As₂Mg₂O₇ in C2 by HSE06, with r2SCAN's spin-orbit correction => computed photodiode band gap 5.52 eV
GeS₃Tl₂ in P-1 by HSE06, with r2SCAN's spin-orbit correction => computed photodiode band gap 2.13 eV
magnesium aluminum oxide (MgAl₆O₁₀) in Cm, wavelength: 250, thickness: 2000, diameter: 80, bias: 5, gap: HSE06, bands: semilocal by HSE06, without spin-orbit coupling => computed photodiode band gap 5.53 eV
chalcopyrite As₂GeMg by HSE06, with r2SCAN's spin-orbit correction => computed photodiode band gap 1.46 eV
ordered Cd₀.₈Zn₀.₂Te in R3m by HSE06, with r2SCAN's spin-orbit correction => computed photodiode band gap 1.41 eV
BrClNbS₂ in P-1 by HSE06, with r2SCAN's spin-orbit correction => computed photodiode band gap 2.42 eV
strontium bismuth oxide (SrBiO₃) in P2₁/c by HSE06, with r2SCAN's spin-orbit correction => computed photodiode band gap 1.10 eV
silver indium sulfide (AgInS₂) in Pna2₁ by HSE06, with r2SCAN's spin-orbit correction => computed photodiode band gap 1.59 eV
β-Li₂O₃Sn, wavelength: 193, thickness: 2000, diameter: 50, bias: 3, gap: HSE06, bands: semilocal, hole mobility: 1, permittivity: 7.5, shift: 1 by HSE06, with r2SCAN's spin-orbit correction and a shift set by hand (remark: with an input set by hand) => computed photodiode band gap 6.10 eV
tin selenide (SnSe₂) in P2₁/c by HSE06, with r2SCAN's spin-orbit correction => computed photodiode band gap 2.27 eV
magnesium zinc telluride (Mg₂ZnTe₃) in Cc, wavelength: 355, thickness: 2000, diameter: 80, bias: 5, gap: HSE06, bands: semilocal, hole mobility: 270 by HSE06, with r2SCAN's spin-orbit correction (remark: with an input set by hand) => computed photodiode band gap 2.68 eV
InGeSe in R-3m by HSE06, with r2SCAN's spin-orbit correction => computed photodiode band gap 0.73 eV
magnesium mercury zinc sulfide (MgHgZn₂S₄) in I-42m, wavelength: 355, thickness: 2000, diameter: 50, bias: 3, gap: HSE06, bands: semilocal, hole mobility: 130 by HSE06, with r2SCAN's spin-orbit correction (remark: with an input set by hand) => computed photodiode band gap 2.67 eV
S₃SbSc in P2₁/m by HSE06, with r2SCAN's spin-orbit correction => computed photodiode band gap 1.31 eV
rubidium dysprosium oxide (RbDyO₂) in R-3m by HSE06, without spin-orbit coupling (remark: 4f levels left out) => computed photodiode band gap 5.08 eV
B₂O₆PtSr in R-3 by HSE06, with r2SCAN's spin-orbit correction => computed photodiode band gap 4.01 eV
KSb₂Se₄ in P-1 by HSE06, with r2SCAN's spin-orbit correction => computed photodiode band gap 1.59 eV
praseodymium yttrium sulfide (PrY₃S₆) in P2₁/m by HSE06, without spin-orbit coupling (remark: 4f levels left out) => computed photodiode band gap 1.81 eV
silver tungsten oxide (Ag₂W₂O₇) in P-1 by HSE06, with r2SCAN's spin-orbit correction (remark: relaxed again to a volume 8% smaller than its try's) => computed photodiode band gap 3.65 eV
double perovskite Ba₂InO₆Sb by HSE06, with r2SCAN's spin-orbit correction => computed photodiode band gap 2.62 eV
GeN₆Sr₇ in Pbcn by HSE06, with r2SCAN's spin-orbit correction => computed photodiode band gap 2.15 eV
Ag₂SiTe₄Zn in I-4 by HSE06, with r2SCAN's spin-orbit correction => computed photodiode band gap 1.39 eV
Sr(NO3)2 in Pa-3 by HSE06, with r2SCAN's spin-orbit correction => computed photodiode band gap 5.88 eV
B₂Li₂S₅ in Cmcm by HSE06, without spin-orbit coupling => computed photodiode band gap 3.47 eV
BiAsS3 in P21/c by HSE06, with r2SCAN's spin-orbit correction => computed photodiode band gap 1.58 eV
In₂Te₅(I) in Cc by HSE06, with r2SCAN's spin-orbit correction => computed photodiode band gap 1.23 eV
lithium strontium lanthanum fluoride (LiSrLaF₆) in P3, wavelength: 193, thickness: 1000, diameter: 30, bias: 2, gap: HSE06, bands: hse06 by HSE06, with r2SCAN's spin-orbit correction => computed photodiode band gap 9.58 eV
lead magnesium uranium oxide (Pb₂MgUO₆) in P2₁/c, wavelength: 193, thickness: 2000, diameter: 80, bias: 5, gap: HSE06, bands: hse06 by HSE06, with r2SCAN's spin-orbit correction => computed photodiode band gap 2.59 eV
barium indium iodide (BaIn₂I₆) in R3 by HSE06, with r2SCAN's spin-orbit correction => computed photodiode band gap 2.96 eV
strontium lead oxide (Sr₂PbO₄) in Pbam by HSE06, with r2SCAN's spin-orbit correction => computed photodiode band gap 2.64 eV
strontium tin telluride (SrSn₃Te₄) in Pm by HSE06, with r2SCAN's spin-orbit correction => computed photodiode band gap 0.50 eV
silver cadmium aluminum telluride (AgCdAlTe₃) in Cm by HSE06, with r2SCAN's spin-orbit correction => computed photodiode band gap 1.21 eV